1. Q³ α-cristobalite SiO₂(101) surface (4.9 SiOH nm⁻²), band of the bend of OH bonded to Si (mixed with the Si-O stretch of OH bonded to Si; 2 modes per cell) at the reacting site before the step O-SiMe3* + MgCp2 → O-Mg(C5H5)* + Si(C5H5)Me3 (earlier: SiMe3(NMe2) binds at O-H and loses NMe2 as HNMe2), in-plane cell area of 1.6 nm²: PBEsol (remark: such values missed their lab check in r2SCAN+rVV10) intensity-weighted harmonic frequency ΣI_iω_i/ΣI_i 885 cm-1
2. the reaction Ta((CH3)3CN)(N(CH3)2)2* → Ta((CH3)3CN)(N(CH3)2)* + N(CH3)2* on N-terminated ε-TaN(10-11): rev-vdW-DF2 (remark: this method puts whole depositions too far uphill) ΔE_rxn (species adsorbed separately) -0.06 eV
3. bilayer GaS (parallel, AbbA BccB → AbbA CaaC sliding), 2 GPa pressure applied perpendicular to the layers, first letter is the lowest site, anion sites in capitals: r2SCAN+rVV10 (remark: not checked against measurements) a (constrained to the monolayer lattice constant aML) 3.576 Å, change in electrostatic potential difference across the slab (vacuum above minus vacuum below) 40.9 mV, out-of-plane 2D switchable polarisation (magnitude of ΔPz/2) 0.181 pC/m, barrier height along the sliding path 27.81 meV per unit cell, sliding energy barrier per unit area 2.511 meV/Å², 2D stiffness coefficient C11 of a single layer 97.3 N/m
4. amorphous Al₂O₃ (bare surface), one impact of a neutral 25 eV Ar atom, incidence ⊥ surface, O 0.83 Å off the incident axis at depth 1.5 Å, Al 1.21 Å off it at depth 1.9 Å, slab T = 0 K, depth from the top host atom (+ below, − above): r2SCAN molecular dynamics (remark: one trajectory, not a mean; a learned potential made the glass) projectile depth in the 48.3 fs snapshot 1.23 Å, projectile depth in the 86.6 fs snapshot 1.16 Å, projectile depth in the 136.4 fs snapshot 0.06 Å, projectile depth in the 154.8 fs snapshot -0.53 Å, projectile depth in the 173.2 fs snapshot -1.18 Å, projectile depth in the 206.9 fs snapshot -2.41 Å
5. amorphous In-Zn mixed oxide with a molar In-to-Zn ratio of 5:1, O atom (neighbours In at 2.11 Å (which has 5 O), In at 2.14 Å (5 O), In at 2.20 Å (5 O); 3.22 Å from the defect) at an O vacancy (charge +2; the missing O was bonded to 3 In; nearest metals In at 2.3 Å, In at 2.5 Å, In at 3.0 Å, In at 3.6 Å and In at 3.7 Å), broadened by 1 eV, energy scale aligned to the experimental peak of ZnO: LAK with a full core hole on r2SCAN geometries (remark: such values missed their lab check; a learned potential made the glass; includes a lasting rearrangement of the glass) position of the 5th of 6 absorption peaks at the O K edge 538.6 eV, position of the 6th of 6 absorption peaks at the O K edge 546.0 eV
6. dissociation of adsorbed CH₃N into adsorbed CH₂N and H on the Co/Si-terminated CoSi₂(110) surface: rev-vdW-DF2 (remark: this method missed its lab check) forward activation barrier from the adsorbed reactant 1.23 eV
7. β-Si₃N₄ (0001) surface with NH₂ and NH densities of 6.0 and 6.0 nm⁻², respectively, reaction Hf-N-H* + WF6 → Hf-N-WF5* + HF (next cycle's ligand exchange; following N-H* + HfCl4 → N-HfCl3* + HCl and then N-HfCl3* + NH3 → N-HfCl2(NH2)* + HCl and then N-HfCl2(NH2)* + NH3 → N-HfCl(NH2)2* + HCl and then N-HfCl(NH2)2* + NH3 → N-Hf(NH2)3* + HCl; the grafted Hf is bonded to one N and two NH2 of the surface), A = 1.50 nm² per surface cell: RPBE//r2SCAN+rVV10 (remark: r2SCAN+rVV10 missed its lab check on barriers; other bonds change too) ΔE‡ measured from the infinitely separated reactants 0.28 eV
8. Ni2Al3 [P-3m1], Ta migration by the vacancy mechanism, on Al's site, paired with a vacancy of Al, rich limits set by the pure elements or spontaneous vacancies, ignoring other compounds: RPBE on r2SCAN geometries (remark: the same calculation in r2SCAN missed its lab check; diffusion in real samples may be far faster) Ea for diffusion, equilibrium cv, Ni-rich 2.44 eV, Ea for diffusion, equilibrium cv, Al-rich 3.43 eV
9. amorphous In-Zn mixed oxide with a molar In-to-Zn ratio of 2:1, In atom (bonded to 5 O; to 6 O without the defect; 2.61 Å from the defect) at an O vacancy holding one H (charge +1; as H on metal; the missing O was bonded to 4 In; nearest metals In at 1.9 Å, In at 2.1 Å, In at 2.4 Å, In at 2.6 Å and In at 3.3 Å): HSE06 on r2SCAN geometries (remark: such values missed their lab check, which had only other elements; a learned potential made the glass; the sign means little, as η is near 1) quadrupole coupling constant C_Q of ¹¹⁵In -211 MHz
10. bare GaAs(110) slab, etch step (*As)2(*AsCl)GaCl → the surface without it + GaCl(g) (GaCl leaving; once the site has reacted with 1 Cl2), simulation cell of 1.35 nm²: HSE06-D3(BJ)//r2SCAN+rVV10 (remark: not checked against measurements; a spin crossing wasn't calculated; a structure isn't fully relaxed; it's only for a move to another site; its electronic state is in doubt; the saddle may be that of another motion) E_act 2.70 eV, energy barrier for the back reaction from the adsorbed product complex 1.02 eV
11. rutile TiO2 [P42/mnm], Al on Ti's site, net spin 1 μB at charge 0 and 0 μB at charge -1: HISS (remark: depends on the cell's size; from an extrapolated curve; such barriers missed their lab check, and real ones can be far lower) Marcus barrier height for electron trapping at the defect with charge 0 0.43 eV
12. amorphous indium gallium zinc oxide with an atomic ratio of In:Ga:Zn = 4:1:1, In atom (with a share of the trapped electrons; neighbours O at 2.19, 2.32, 2.33 and 2.62 Å; nearest metal In at 2.94 Å; 1.34 Å from the defect) at an O vacancy (charge 0; the missing O was bonded to 2 In and 1 Ga; nearest metals In at 1.3 Å, In at 1.9 Å, Ga at 2.6 Å, Zn at 3.1 Å and In at 3.9 Å): r²SCAN (remark: such values missed their lab check, which had only other elements; a learned potential made the glass; the sign means little, as η is near 1) quadrupole coupling constant C_Q of ¹¹⁵In -360 MHz, electric field gradient asymmetry parameter 0.94
13. interstitial Co in amorphous Ge₂As₃Se₅, +1 charge state, average over supercells: r²SCAN (remark: not checked against measurements; a learned potential made the glass; the guest binds to a flaw of the glass in some cells) migration barrier over 10 Å from the lowest-energy site 1.17 eV
14. monoclinic HfO2 [P21/c], vacancy of Hf next to interstitial H, net spin 0 μB at charge +1 and 1 μB at charge 0, in a metastable form at charge 0: HISS + one-dimensional multiphonon theory with HSE06 coupling (remark: a lower electronic state was found; the carrier changes its orbital on the way; one vibration describes it poorly; the host also self-traps holes; such values missed their lab check badly, and real capture can be far faster) direct NMP hole capture cross section, 300 K, charge state 0 2.6e-15 cm²
15. β-Ga₂O₃, Zr(Ga)-Be(Ga) associate, charge +1, spin 1/2, on the Ga site with 4 O at a mean 1.84 Å and the Ga site with 6 O at a mean 2.00 Å, about C1 symmetry, nucleus: Zr with 6 O at 2.02 to 2.16 Å, part of the defect, 4.69 Å from the atom with the most spin: DD-PBE0 on HSE06 geometries (remark: the isotropic part lacks core polarization) ⁹¹Zr anisotropic hyperfine coupling constant b (A∥ = a + 2b) -0.07 MHz
16. Ir(C₂H₄)₂(acac) adsorbed on the (211) facet of iridium precovered with 7.7 O per square nanometre, 1.82 nm² cell, acac: acetylacetonate: optB88-vdW//rev-vdW-DF2 (remark: the same calculation in rev-vdW-DF2 missed its lab check on clean surfaces) ΔE_ads (negative for stable adsorption) -2.43 eV
17. amorphous Ga-Zn mixed oxide with a molar Ga-to-Zn ratio of 1:2, O atom (bonded to 2 Ga and 1 Zn; 3.48 Å from the defect) at interstitial H (charge +1; as a hydroxyl; nearest metals Zn at 2.4 Å, Zn at 2.5 Å, Zn at 2.6 Å, Zn at 3.2 Å and Zn at 3.2 Å): LAK on r2SCAN geometries (remark: such values missed their lab check; a learned potential made the glass) ¹⁷O quadrupole coupling C_Q (eQV_zz/h) 4.94 MHz
18. AlN(0001) with 75% of the surface Al atoms terminated by OH and 25% by H₂O, after replacement of 9.0 OH/nm² with Br, surface area of 1.00 nm² per cell: r2SCAN+rVV10 (remark: a rebuilt layer, which a real surface needn't reach; the polar slab has an unscreened field; the starting surface has a lower form) number of back bonds broken in the simulation cell 6
19. reaction Cu(hfac)2(g) + 4 [AlH(CH3)2]2(g) → CuAl2(s) + 2 AlH2(hfac)(g) + 4 Al(CH3)3(g) + 4 CH4(g), hfac: hexafluoroacetylacetonate: ωB97M-V with measured sublimation enthalpies and rev-vdW-DF2's formation energy of the solid (remark: this method missed its lab check) ΔH_rxn(298 K) -3.23 eV
20. t-phase Hf₀.₅Zr₀.₅O₂ (P42/nmc) with 12.5% La (cation-site basis) and 3.12% compensating O vacancies (O-site basis), epitaxial constraint: polar phase (111), biaxial strain +2%, orientation of lowest energy for this phase, 1 SQS, Hf₁₄Zr₁₄La₄O₆₂: r2SCAN+rVV10 (remark: this method missed its lab check; the polar phase is strongly distorted; the tetragonal cell is distorted, and is tetragonal only on average) energy difference from the polar Pca2_1 film, E − E_film(Pca2_1) -37.3 meV per formula unit
21. Ru [P6₃/mmc, No. 194], pair of substitutional silicon (replacing ruthenium) and interstitial carbon atoms, 96-atom host supercell: RPBE on rescaled r2SCAN geometries (remark: not checked against measurements; the interaction reaches far, so further shells and periodic images may matter; only an order of magnitude, with no vibrational entropy) base-10 logarithm of the mass-action constant for pair formation at 100 °C (dilute solution, concentrations per host atom) 2.5, base-10 logarithm of the mass-action constant for pair formation at 400 °C (dilute solution, concentrations per host atom) 1.9
22. gas-phase oxygen transfer Ru(cymene) + N2O → RuO(cymene) + N2, cymene: p-cymene: PW6B95-D3(BJ)//ωB97X-D3(BJ) (ωB97X-V for some structures) (remark: the same calculation in ωB97M-V missed its lab check on activation energies; a lower saddle may exist; a far lower saddle may exist) activation enthalpy at 298 K relative to the separated reactants on the singlet surface -24.0 kJ/mol
23. hydroxylated hexagonal La₂O₃(0001) with a surface OH concentration of 10.0 × 10¹⁴ cm⁻², reaction O-H* + O-ZrCl3* → (O)2ZrCl2* + HCl (later ligand exchange; following O-H* + ZrCl4 → O-ZrCl3* + HCl; the grafted Zr is bonded to one O and two OH of the surface), A = 1.20 nm² per surface cell: r2SCAN+rVV10 (remark: not checked against measurements) reaction energy to the separated products at the best site found 1.84 eV
24. O diffusion along the metastable form of the coincidence interface of Mo(110) with two sheets of graphene, 16 surface cells on 22 of graphene, rotated 6.2°, with graphene strained by -0.1% and -2.6%: rev-vdW-DF2 (remark: the same calculation in r2SCAN missed its lab check; an idealized interface; the clean interface may be only metastable) E(substitutional O) − E(most stable O state there) 0.86 eV